Computed values

According to r²SCAN, an O atom (bonded to 2 In and 1 Ga; 3.80 Å from the defect) at interstitial H (charge +1; as a hydroxyl; nearest metals Ga at 2.3 Å, Ga at 2.4 Å, Zn at 2.5 Å, Zn at 2.6 Å and Ga at 3.1 Å) in amorphous In-Ga-Zn oxide (In:Ga:Zn = 1:4:1) (remark: not checked against measurements; a learned potential made the glass; without the cell's charged background, about 0.2 eV higher per unit of positive charge; with the core hole its sign may differ) has an initial-state O 1s core-level binding energy shift relative to the O average in the defect-free film of -0.10 eV and an O 1s BE shift (initial state only, same atom, defective minus pristine) of 0.03 eV.
At the HSE06 on r2SCAN geometries level, a Zn atom (bonded to 5 O at 2.03 to 2.25 Å) in amorphous In-Zn oxide (In:Zn = 1:2) (defect-free, quenched sample 4) (remark: such values missed their lab check; a learned potential made the glass) shows a ⁶⁷Zn quadrupolar coupling constant C_Q of -13.1 MHz.
At the HSE level, N_i point defect near the SiO2-on-Si3N4 interface (depth 1.1 Å in amorphous SiO2 measured from interface 2, bonds to 1 N and 1 Si in the +1 charge state and to 3 Si in the -3 state) (remark: one site in one model; includes a wider rearrangement of the stack; the defect moves or rebonds away from this site; not converged with the cell's size; an unsure charge correction; this method missed its lab check) shows a (-1/-3) charge transition level above the VBM of amorphous Si3N4 of 2.75 eV, an Ec − E(-1/-3), amorphous Si3N4 of 1.70 eV, a (-1/-3) charge transition level above the VBM of amorphous SiO2 of 5.08 eV and an Ec − E(-1/-3), amorphous SiO2 of 2.39 eV.
According to HSE06 ΔSCF on r2SCAN geometries, B_C–Ge_C in carbon in Fd-3m (charge +1, atom: C with 1 B at 1.53 Å and 3 C at 1.53 to 1.60 Å, 1.5 Å from the defect) (remark: such values missed their lab check; one k-point can split like atoms by about 0.3 eV) has a change in carbon 1s binding energy from its perfect-crystal value of 0.41 eV.
According to RPBE//r2SCAN+rVV10, the reaction NH3(g) → NH2* + H* (dissociative adsorption) at the two atoms of one dimer (bare As and bare As) on clean GaAs(001)-c(4×4)β surface (middle dimer in its block, cell area 1.28 nm²) (remark: not checked against measurements; other bonds change too) has an energy change on going from the separated reactants to the product of 1.94 eV.
At the ωB97X-D3(BJ) level, gaseous Pt(CH3O)(CH3)(CO)2 shows an electric dipole moment of 1.74 D.
According to rev-vdW-DF2, the band of the O-H stretch of OH bonded to Sn (3 modes per cell) at the reacting site before the step Sn-O-H* + HfCl4 → Sn-O-HfCl3* + HCl (earlier: SnCl4 binds at O-H and loses Cl as HCl, then H2O replaces the grafted group's Cl with OH, releasing HCl (three times)) on SiO2(101) (α-cristobalite, 4.9 single silanols/nm²) (slab model with a cell area of 1.6 nm²) (remark: such values missed their lab check in r2SCAN+rVV10) has an intensity-weighted ⟨ν̃_harm⟩ of 3652 cm^-1.
At the HSE level, defect complex of an oxygen vacancy and an added hydrogen atom near the a-HfO2/a-Al2O3 heterointerface (a-HfO2 side of interface 1, d = 5.5 Å) (remark: one site in one model; the passivant doesn't stay bonded at the defect; its depth differs with its charge) shows a total spin magnetic moment (q = +2) of 1 Bohr magnetons, a H–O bond length, the shortest bond of the H atom, in charge state +2 of 0.971 angstrom, a partial charge of the hydrogen atom from intrinsic atomic orbitals, charge state +2 of 0.40 e and a peak single-atom spin from Hirshfeld population analysis, on Hf, in the +2 charge state of 0.27 Bohr magnetons.
According to DD-RSH-CAM, a Co_i center in molybdenite (molybdenum disulfide) in P6_3/mmc (remark: a lower state may be missing; this method missed its lab check on levels) has a zero-phonon line for electron capture in charge state +2 of 0.73 eV and a luminescence band maximum for radiative capture of an electron by the defect with charge +2 of 0.66 eV.
At the GGA-PBEsol level, Zn_3 on clean RuAl(110) (most favorable adsorption geometry found, cluster unreacted with the surface) (remark: the same calculation in r2SCAN+rVV10 missed its lab check) shows a cluster binding energy per atom vs. separated adatoms on the surface (positive = bound) of 0.16 eV, an E_detach (one atom to an isolated adatom) of 0.26 eV, an excess energy per atom relative to the bulk metal of -0.52 eV and a mean adsorption energy per atom relative to free atoms (positive = exothermic) of 2.10 eV.
According to DD-RSH-CAM, a Sr_Nb center in ζ-niobium pentoxide has a most positive stable charge state of 3 e and a lowest stable net charge of -3 e.
According to r2SCAN+rVV10, the etch step *Ga + *OH + HCl(g) + H2O(g) → *Ga-Cl + H2O(g) + H2O(g) (HCl turning OH into H2O, with H2O as the proton's relay) on slab of GaN(0001) passivated with OH on ¾ of its uppermost Ga atoms and H2O on the remaining ¼ (in-plane supercell area: 1.05 nm2) (remark: the polar slab has an unscreened field; the surface is metastable, as it has a lower form) has a Ga–Cl interatomic distance in the final state for the intended bonding pair of 3.82 angstrom.
According to r²SCAN, an O atom (bonded to 1 In and 2 Ga; 3.97 Å from the defect) at an O vacancy holding two H (charge +2; as one H on metal and a hydroxyl; the missing O was bonded to 3 Ga; nearest metals Ga at 2.0 Å, Ga at 2.1 Å, Ga at 2.3 Å, Ga at 2.8 Å and Ga at 3.1 Å) in amorphous In-Ga mixed oxide with a molar In-to-Ga ratio of 1:2 (remark: not checked against measurements; a learned potential made the glass; without the cell's charged background, about 0.2 eV higher per unit of positive charge; with the core hole its sign may differ) has an initial-state O 1s core-level binding energy shift relative to the O average in the defect-free film of -0.15 eV and an O 1s BE shift (initial state only, same atom, defective minus pristine) of 0.18 eV.
According to r²SCAN, an O atom (bonded to 2 In and 1 Ga; 3.11 Å from the defect) at an O vacancy holding one H (charge -1; as H on metal; the missing O was bonded to 2 In and 1 Ga; nearest metals Ga at 1.7 Å, In at 1.8 Å, In at 2.2 Å, Ga at 3.1 Å and Ga at 3.4 Å) in amorphous phase of In-Ga-Zn-O with 3:2:1 cation stoichiometry (remark: such values missed their lab check; a learned potential made the glass; it may ionize in a larger cell; metals trap two of the electrons, and in HSE06 such forms are almost never as stable as charge +1) has a C_Q(¹⁷O) of 4.54 MHz and a quadrupolar asymmetry parameter ηQ of 0.51.
At the r2SCAN on r2SCAN+rVV10 geometries level, a W atom (in Cl4W; bonded to 4 Cl, and to 4 W of the surface) of reacted WCl6 (split into Cl4W (on W) and 2 × Cl (on W)) on bare W(110) (coverage 0.88 per nm²) (remark: other products may be lower) shows an atoms-in-molecules (AIM) charge on W in the ground state of 0.93 e, a QTAIM charge of W in the presence of the core hole, including the hole's charge of 0.53 e and a screening electrons gained by the adsorbate with the core hole (Bader count, which overstates charge transfer) of 1.24.
According to HSE, interstitial C near the interface of SiO2 on the polar faces of 4H-SiC (model 3) (1.9 Å into the 4H-SiC from interface 1, the Si face, (0001), of 4H-SiC against SiO2, bonded to 1 C + 2 Si at charge +2, bonded to 4 Si at charge -2) (remark: one site in one model; the defect moves or rebonds away from this site) has a total spin magnetic moment (q = 0) of 0.00 Bohr magnetons, a C–Si bond length, the shortest bond of the C atom, in charge state 0 of 1.869 angstrom and a partial charge of the carbon atom from intrinsic atomic orbitals, charge state 0 of -1.05 e.
According to transition-state theory on RPBE, a single W atom adsorbed on a pseudomorphic Cu bilayer on Ru(0001) (remark: not checked against measurements; the adatom is metastable, as it's lower once it enters or rearranges the surface; it's partly embedded in the top layer; functionals disagree on its spin; the added element's arrangement is assumed; the prefactor is assumed, and may be tenfold off) has a surface-diffusion hop rate per path, lowest-barrier direction, 25 °C of 3.9e+10 s⁻¹ and a surface-diffusion hop rate per path, lowest-barrier direction, 100 °C of 1.4e+11 s⁻¹.
At the harmonic transition-state theory on RPBE//rev-vdW-DF2 level, the reaction RhCl(CO)2* → RhCl(CO)* + CO* on Si-terminated MnP-type RhSi(011) (axes b < a < c) precovered with 20.2 Rh per nm² (1.58 nm² cell) (remark: the surface itself rearranges; an adsorbed state may be short-lived; it may split as it lands; may be too fast, as any rise to the separated fragments isn't counted) shows a 200 °C forward rate constant, log10(k/s⁻¹) of 11.4, a 300 °C forward rate constant, log10(k/s⁻¹) of 11.6 and a 400 °C forward rate constant, log10(k/s⁻¹) of 11.8.
According to r²SCAN, an O atom (bonded to 3 In and 1 Ga; 3.23 Å from the defect) at an O vacancy holding one H (charge -1; as H on metal; the missing O was bonded to 1 In and 2 Zn; nearest metals Zn at 1.8 Å, In at 1.9 Å, Zn at 1.9 Å, In at 3.1 Å and Ga at 3.5 Å) in amorphous phase of In-Ga-Zn-O with 3:1:2 cation stoichiometry (remark: such values missed their lab check; a learned potential made the glass; it may ionize in a larger cell; metals trap two of the electrons, and in HSE06 such forms are almost never as stable as charge +1) has a C_Q(¹⁷O) of -2.05 MHz and a quadrupolar asymmetry parameter ηQ of 0.77.
According to HSE, a W_i center in hafnon (hafnium silicate) (atoms exchanged with reservoirs of the pure elements) (remark: a lower state may be missing; a hybrid suits this metal reservoir poorly; not checked against measurements) has a formation energy (charge +4, Fermi level at VBM) of -5.83 eV.
At the DD-PBE0 on HSE06 geometries level, Cl_O–Y_Zr in m-zirconia (charge -1, spin 1/2, on the O site with 3 Zr at a mean 2.09 Å, about C1 symmetry, nucleus: Zr with 7 O at 2.06 to 2.29 Å, 5.56 Å from the atom with the most spin) shows a Voronoi spin population of the atom of 0.005 electrons.
According to rev-vdW-DF2//r2SCAN+rVV10, HBr on a fluorinated bixbyite Y2O3(111) slab with 9.3 surface F per nm² (coverage 0.52 per nm², reacted: split into Br (on Y) and H (on O), 1 Br-H bond opened) (remark: not checked against measurements; one of several forms of this termination; other products may be lower) has a reactive adsorption energy E_ads vs. gas-phase adsorbate (more negative = stronger binding) of -1.49 eV.
According to rev-vdW-DF2, solid Re(C5H4NO)(CO)4 (C5H4NO has SMILES [O-]C=C1C=CC=N1) (molecular crystal, space group P21/c, 4 formula units per primitive cell) (remark: this method missed its lab check on differences between like compounds; a free molecule wasn't fully relaxed) has a ZPE(gas) − ZPE(crystal) of -3.2 kJ/mol.
At the r2SCAN on r2SCAN+rVV10 geometries level, the reaction Si-O + HBr → Si-Br + H-O of one molecule with one Si-O bond in amorphous SiO2 with one OH group to six Si (modelled as Si36O75H6) (at one 1.64 Å bond picked for a low transition state, with the attacked Si bonded to 4 O, and the leaving O to 2 Si at an angle of 125° to the bond) (remark: the same calculation in r2SCAN+rVV10 missed its lab check on reaction energies; the glass is a bond-switching model) shows a ΔE_rxn (vs. free molecule + empty glass, negative = favourable) of 0.59 eV.
According to RPBE on r2SCAN geometries, V on Si's site in RuSi in Pm-3m has a μ(V) of 0 Bohr magnetons.
According to r2SCAN with half a core hole, the mean spectrum of 8 random O atoms in amorphous In-Ga mixed oxide with a molar In-to-Ga ratio of 1:5 (sample 1, generated by quenching, no defect introduced, smeared by 1 eV, energy axis anchored to the peak position measured for ZnO) (remark: not checked against measurements; a learned potential made the glass) has an oxygen K-edge photoabsorption cross section at peak 1 of 2 of 1.05 Mb and a σ_peak (O K-edge, 2nd of 2 peaks) of 0.90 Mb.
According to ωB97X-D3(BJ), the transition state of the gas-phase ligand exchange Sc(N(CH3)2)3 + Si2H6 → ScH(N(CH3)2)2 + CH3N(CH3)SiH2SiH3 (singlet-state reaction) has an absolute value of the imaginary frequency of 77 cm^-1, a length of the additional Sc-Si bond between the two reactants of 2.88 angstrom, an order of the additional scandium-silicon bond between the two reacting species from Mayer analysis of 0.23 and a Hirshfeld fragment charge (first reactant) of 0.03 e.
At the rev-vdW-DF2 level, nitrogen ingress at the Ni/Si-terminated (010) face of NiSi (b < a < c setting, least strongly bound atom of a 5.2 nm⁻² N adlayer (3/cell), the rest staying adsorbed, lowest-energy surface site → lowest-energy site ≤ 2.15 Å deep) (remark: not checked against measurements) shows a ZPE-uncorrected overall barrier of 2.42 eV, a ZPE correction to the activation energy of -0.03 eV and a prefactor of the rate constant at 300 °C of 7.3e+12 s⁻¹.
According to r2SCAN ΔSCF, an In atom (neighbours O at 2.10, 2.12, 2.18, 2.21, 2.24 and 2.27 Å; nearest metal Zn at 3.14 Å; 3.05 Å from the defect) at interstitial H (charge +1; as a hydroxyl; nearest metals In at 2.6 Å, In at 2.7 Å, In at 2.8 Å, Zn at 3.0 Å and In at 3.1 Å) in amorphous In-Zn mixed oxide with a molar In-to-Zn ratio of 1:1 (remark: not checked against measurements; a learned potential made the glass; without the cell's charged background, about 0.2 eV higher per unit of positive charge) has an In 3d core-level shift (CLS) from the mean In binding energy in the pristine film of 0.14 eV.
At the r2SCAN on HSE06 geometries level, a vanadium atom occupying a Si lattice site adjacent to H in an interstitial position in 4H-silicon carbide (4H polytype, charge -1, spin 1/2, on the hexagonal site of Si, about Cs symmetry, nucleus: Si with 4 C at 1.87 to 1.92 Å and 1 H at 1.92 Å, 2.98 Å from the atom with the most spin, mean of 2 alike) (remark: the isotropic part lacks core polarization) shows a ²⁹Si isotropic hyperfine coupling constant of -29.7 MHz and a silicon-29 dipolar hyperfine coupling constant (A∥ − A_iso)/2 of -1.48 MHz.
According to rev-vdW-DF2, the band of the Zn-C stretch of CH2 bonded to C and Zn (one mode per cell) at the reacting site before the step ZnEt* → Zn* + Et* (earlier: ZnEt2 dissociates at its bond to Et) on bare Ir(111) (1.0 nm² cell) has an average length of the stretching bonds of 1.969 angstrom.
According to r2SCAN molecular dynamics, one impact of a neutral 50 eV Ar atom on Cl-terminated Si0.5Ge0.5(100)-(2×1) (one Cl per dimer atom) (incident along the surface normal, on a trajectory passing 1.58 Å from the Cl atom 1.9 Å above the top and 1.82 Å from the Si atom 2.5 Å below the top, substrate at 0 K, at the moment of maximum force on the projectile) (remark: one trajectory, not a mean) has a force on the bombarding species of 56.4 eV/Å, a nearest-neighbour projectile–Ge separation dNN of 1.49 angstrom and an instantaneous projectile kinetic energy of 11.41 eV.